With PBEsol ΔSCF on r2SCAN geometries, we obtain for an O atom (bonded to 1 W at 1.85 Å and 1 Hf at 1.96 Å with an angle of 126°; 1.5 Å into the orthorhombic Hf0.5Zr0.5O2 from the electrode's outer plane that the polarization points away from) in a stack of W(001)/orthorhombic Hf0.5Zr0.5O2/W(001) stack with 6.0 extra O atoms per nm² (remark: atoms' shifts narrowly missed their lab check; one small model of the interface; the stack has a lower, rebuilt form; the oxide's binding energies are probably too high) a Fermi-level-referenced O 1s binding energy (calibrated with one measured line) of 530.30 eV.
With optB88-vdW//rev-vdW-DF2, we obtain for the reaction MoOCl4* → MoOCl3* + Cl* on Mo(110) precovered with 23.2 B per nm² (1.12 nm² cell) (remark: this method puts whole depositions too far uphill; an adsorbed state may be short-lived) a ΔE_rxn (species adsorbed separately) of -1.72 eV.
Calculations on silicon–chlorine bond scission in SiH3-Cl on reaction with HF2⁻ under aqueous conditions (3 extra explicit H2O, [etchant] = 1 M, associative pathway) with r2SCAN-D4/SMD//B3LYP-D4 (remark: this method missed its lab check; rough, as its top isn't a saddle) yield a ΔG‡ at 25 °C (maximum rise in G from the reactants or any prior minimum) of 23.5 kJ mol⁻¹ and a decadic logarithm of the Eyring–Polanyi rate per bond in s⁻¹ at 25 °C with etchant at 1 mol dm⁻³ of 8.7.
With r2SCAN + a Boltzmann size-effect model, we obtain for Ni2ZrSi2 (I4/mmm) ((001)-oriented single crystal, current in the (001) plane at 90° to [100], completely diffuse boundary scattering at the surfaces) (remark: not checked against measurements; its bulk resistivity comes from a calculation that missed its lab check) a resistivity of a 5 nm wide square wire at 295 K of 44.5 uOhm cm, a resistivity of a 10 nm wide square wire at 295 K of 29.6 uOhm cm and a resistivity of a 20 nm wide square wire at 295 K of 22.3 uOhm cm.
With HSE06, we obtain for Ir on Al's site in CuAu-ordered GaAlAs2 (P-4m2) (an ordered alloy) (remark: a charge may not be stable) a most positive thermodynamically stable charge state of 2 e.
With PBEsol at r2SCAN's lattice, we obtain for a defect pair of zinc at a substitutional site and the fluorine interstitial in Si-I (charge +1, C1 symmetry, local vibrational mode: the only one, mainly a stretch of Si-F) a harmonic wavenumber for a supercell of 64 lattice sites with single-k-point sampling of 711 1/cm.
With PBEsol ΔSCF on HSE06 geometries, we obtain for an O atom (bonded to 1 H at 0.98 Å, 1 Si at 1.68 Å and 1 Ga at 1.92 Å; bonded to the added H; 2.9 Å into the amorphous SiO2 from the interface at the N face (000-1) of GaN) at interstitial H (charge +1; 3.6 Å into the amorphous SiO2 from the interface at the N face (000-1) of GaN) in a stack of SiO2 on the polar faces of GaN (remark: atoms' shifts narrowly missed their lab check; one small model of the interface) a defect-induced shift in the O 1s binding energy of the same atom of 3.31 eV, an O 1s chemical shift due to initial-state effects, relative to the same atom in the defect-free system of 2.86 eV and a final-state component of the O 1s CLS vs. the same atom in the defect-free cell of 0.45 eV.
Calculations on a Si dangling bond (backed by three N) near the interface of Si3N4 on the polar faces of Al0.25Ga0.75N (5.1 Å into the amorphous Si3N4 from interface 2, the N face, (000-1), of Al0.25Ga0.75N against Si3N4, total charge 0, reaction: Si• + H2 → Si-H + H) with HSE06 (remark: one path at one site in one model; not checked against measurements) yield an Ea (forward) of 0.45 eV, a reverse barrier of 0.13 eV and a ΔE = E_final − E_initial of 0.32 eV.